DFT results

HSE06 with spin–orbit coupling gives p-type carriers in LaAgO<sub>2</sub> in #194 a Seebeck coefficient (1e+18 cm⁻³ doping, 600 K) of 821 μV K⁻¹, a Seebeck coefficient (1e+19 cm⁻³ doping, 600 K) of 622 μV K⁻¹, a Seebeck coefficient (1e+20 cm⁻³ doping, 600 K) of 424 μV K⁻¹ and a Seebeck coefficient (1e+21 cm⁻³ doping, 600 K) of 225 μV K⁻¹.